First-principles data

Pa5U2N12 in P-1 was studied in GGA-PBE, where its mass density equals 10.85 g/cm^3, its decomposition energy (negative if stable) equals -47 meV atom⁻¹, its cohesive energy Ec equals 7.45 eV per atom and its Fermi-level density of states equals 0.32 per eV per atom.

Within GGA-PBE, KMnBr2Cl2 in R3 is found to have a calculated bandgap of 0.65 eV.

LiGaS2 in Pna21 (gap: G0W0, wavelength: 589, thickness: 500) was studied in r2SCAN+rVV10 with independent particles and G0W0's gap, at long wavelengths, where its index of refraction n(λ → ∞) at the independent-particle level equals 2.09 and its long-wavelength birefringence in the independent-particle approximation equals 0.014.

Within r²SCAN, Ga2HfTe4 in P63/mmc is found to have a volume per atom of 32.1 Å³ per atom.

Within HSE, Yb2AlTaO6 in P21/c is found to have a magnetic moment of 0.00 μ_B/atom.

Tl2O2(CO3) in Fmm2 was studied in HSE, where its calculated bandgap equals 0.51 eV.

Sr3FeRuO7 in I4mm was studied in r²SCAN, where its volume per atom equals 13.0 Å³ per atom.

Within HSE06+D3, Cr2TaO6 in P21 is found to have a calculated minimum direct band gap of 1.51 eV and a mass density of 6.92 g/cm^3.

Within r²SCAN, uranium tetraboride (UB4) in P4/mbm is found to have a −ΔE_rxn with H2O(s) of 1.68 eV per molecule.

Within r2SCAN+U, Mn3Fe2O2F8 in P42/mnm is found to have a current spin polarization along the optimal direction of 0.0 %, a largest altermagnetic band splitting of 0.00 eV, an average altermagnetic spin splitting of 0.000 eV and a stabilization energy of the best altermagnetic state over the best non-altermagnetic state of -1.3 meV per magnetic atom.

antifluorite sodium monoxide was studied in a fit to the RPA's screening (on r2SCAN's bands), where its inverse screening length equals 1.17 Å⁻¹.

Au3SI in R3m was studied in rev-vdW-DF2, where its formation energy from the elements equals 0.07 eV per atom.

V2CoB5 in Cmcm was studied in GGA-PBE, where its magnetic moment equals 0.00 μ_B/atom.

LuPtAu in F-43m was studied in GGA-PBE, where its formation energy from the elements equals -0.58 eV per atom.

Na3Cu2Fe2O8 in Pm was studied in r2SCAN+U (remark: the magnetic order is undecided), where its magnetic moment equals 0.20 μ_B/atom.

Within r2SCAN+rVV10, NaMnSb in P4/nmm is found to have a current spin polarization along the optimal direction of 0.0 %, a largest altermagnetic band splitting of 0.00 eV and an average altermagnetic spin splitting of 0.000 eV.